DFT results

With r²SCAN on HSE06 geometries, we obtain for Mg on Al's site next to interstitial Cu in alpha-Al2O3 in R-3c (charge +1, spin 1/2, about C1 symmetry, nucleus: O with 3 Al at 1.86 to 2.04 Å, 1 Cu at 1.95 Å and 1 Mg at 2.08 Å, 1.95 Å from the atom with the most spin) (remark: in a test radical the isotropic part was over 25% off the all-electron value) an isotropic ¹⁷O hyperfine coupling a of -34.3 MHz and an axial ¹⁷O hyperfine coupling b (A∥ = a + 2b) of -15.8 MHz. With DD-PBE0 on HSE06 geometries, we obtain for a Br_O center in monoclinic hafnia (charge +2, spin 1/2, on the O site with 3 Hf at a mean 2.08 Å, about C1 symmetry, nucleus: O with 3 Hf at 2.09 to 2.16 Å, 4.42 Å from the atom with the most spin) (remark: this charge is never the stable one) an isotropic ¹⁷O hyperfine coupling a of -4.60 MHz, an axial ¹⁷O hyperfine coupling b (A∥ = a + 2b) of -4.46 MHz, a quadrupole coupling eQVzz/h of ¹⁷O of -1.51 MHz and a net spin on the atom (in its Voronoi cell) of 0.026 electrons.